DFT results

The tungsten-strontium pair (W_Hf–Sr_Hf) in monoclinic HfO₂ (charge -1, spin 1/2, about C1 symmetry, nucleus: Sr with 7 O at 2.28 to 2.46 Å, part of the defect, 3.32 Å from the atom with the most spin) was studied in hybrid DFT (HSE06), where its ⁸⁷Sr quadrupole coupling e²Qq/h equals 45.0 MHz, its η equals 0.63, its Voronoi spin population of the atom equals 0.000 electrons and its s contribution to the site's PAW-sphere spin magnetisation equals 0.001 electrons.
Within optB88-vdW//rev-vdW-DF2, the reaction Ti(HN(CH3)2)(N(CH3)2)(NH2)(Cp)* → Ti(N(CH3)2)(NH2)(Cp)* + HN(CH3)2* on N/Ti-terminated TiN(100) (remark: the same calculation in rev-vdW-DF2 missed its lab check) is found to have an Ea from the adsorbed reactant of 0.32 eV.
An O atom (bonded to 2 Si of the surface; one of 2 alike) of reacted RuO4 (split into HORu (with H from the slab, on C) and 3 × O (on Si)) on CH₃-terminated Si(111) (one CH₃ per surface Si atom) (coverage 0.87 per nm²) was studied in HSE06 ΔSCF on r2SCAN+rVV10 geometries (remark: its lab check passed, but had no case like this; other products may be lower), where its O 1s BE (vs. E_vac of the adsorbate-free surface, one-point calibration to experiment) equals 534.90 eV.
the gas-phase dissociation MoO2Cl2(thf)⁺ (in loosely held pieces) → MoO2Cl(thf)⁺ + Cl (thf: tetrahydrofuran) was studied in ωB97M-V//ωB97X-D3(BJ) (remark: not checked against measurements), where its fragmentation energy at 0 K equals 0.98 eV.